Calculated properties

According to LAK on r²SCAN geometries, a Ga atom (bonded to 4 O; 3.15 Å from the defect) at an O vacancy holding one H (charge +1; as H on metal; the missing O was bonded to 3 In; nearest metals In at 2.0 Å, In at 2.1 Å, In at 2.5 Å, Ga at 3.2 Å and In at 3.5 Å) in non-crystalline In-Ga oxide of metal composition In:Ga = 1:1 (remark: such values missed their lab check; a learned potential made the glass) has a ⁷¹Ga C_Q of 18.0 MHz. According to r2SCAN, a Ga atom (bonded to 4 O; 3.14 Å from the defect) at interstitial H (charge +1; as a hydroxyl; nearest metals Ga at 2.4 Å, Zn at 2.4 Å, Ga at 2.6 Å, In at 2.9 Å and Ga at 3.1 Å) in amorphous mixed oxide of indium, gallium and zinc in the atomic proportions 1:3:6 (remark: such values missed their lab check; a learned potential made the glass; the sign means little, as η is near 1) has a ⁷¹Ga C_Q of 25.8 MHz and an electric field gradient asymmetry parameter of 0.98. According to HSE06 on r²SCAN geometries, a Ga atom (bonded to 4 O at 1.85 to 1.93 Å) in non-crystalline In-Ga oxide of metal composition In:Ga = 1:2 (quenched sample no. 2, free of defects) (remark: such values missed their lab check; a learned potential made the glass) has a ⁷¹Ga C_Q of 15.6 MHz. At the r2SCAN level, a Ga atom (bonded to 5 O; 3.65 Å from the defect) at interstitial H (charge +1; as a hydroxyl; nearest metals Zn at 2.3 Å, Zn at 2.5 Å, In at 2.7 Å, Ga at 2.9 Å and Ga at 3.0 Å) in amorphous In-Ga-Zn oxide (In:Ga:Zn = 2:2:1) (remark: such values missed their lab check; a learned potential made the glass; includes a lasting rearrangement of the glass) shows a ⁷¹Ga C_Q of -10.7 MHz and an electric field gradient asymmetry parameter of 0.39. At the LAK on r²SCAN geometries level, a Ga atom (neighbours O at 1.80, 1.85 and 1.93 Å; H at 1.59 Å; nearest metal Ga at 2.72 Å; 1.59 Å from the defect) at an O vacancy holding one H (charge +1; as H on metal; the missing O was bonded to 3 Ga; nearest metals Ga at 1.8 Å, Ga at 2.2 Å, Ga at 2.3 Å, Ga at 2.8 Å and Ga at 3.4 Å) in amorphous In-Ga oxide (In:Ga = 1:5) (remark: such values missed their lab check; a learned potential made the glass) shows a ⁷¹Ga C_Q of -22.8 MHz and an electric field gradient asymmetry parameter of 0.69. At the LAK on r²SCAN geometries level, a Ga atom (bonded to 4 O; 3.97 Å from the defect) at interstitial H (charge +1; as a hydroxyl; nearest metals In at 2.7 Å, Ga at 2.9 Å, In at 2.9 Å, Ga at 3.2 Å and Ga at 3.3 Å) in amorphous mixed oxide of indium, gallium and zinc in the atomic proportions 1:2:1 (remark: such values missed their lab check; a learned potential made the glass; includes a lasting rearrangement of the glass; the sign means little, as η is near 1) shows a ⁷¹Ga C_Q of 17.6 MHz. According to HSE06 on r²SCAN geometries, a Ga atom (bonded to 6 O; to 5 O without the defect; 3.56 Å from the defect) at interstitial H (charge -1; as a hydroxyl; nearest metals Ga at 2.4 Å, Ga at 2.4 Å, Ga at 2.8 Å, Ga at 3.2 Å and Ga at 3.4 Å) in Ga2O3 with an amorphous structure (remark: such values missed their lab check; a learned potential made the glass; metals trap two of the electrons, and in HSE06 such forms are almost never as stable as charge +1; includes a lasting rearrangement of the glass) has a ⁷¹Ga C_Q of 6.9 MHz. At the HSE06 on r²SCAN geometries level, a Ga atom (bonded to 5 O; 2.58 Å from the defect) at interstitial H (charge -1; as a hydroxyl; nearest metals Ga at 2.2 Å, Ga at 2.3 Å, Ga at 2.6 Å, Zn at 2.7 Å and Ga at 2.8 Å) in amorphous InGaZnO4 (cooled at 270 K/ps) (remark: such values missed their lab check; a learned potential made the glass; metals trap two of the electrons, and in HSE06 such forms are almost never as stable as charge +1; includes a lasting rearrangement of the glass) shows a ⁷¹Ga C_Q of -22.4 MHz.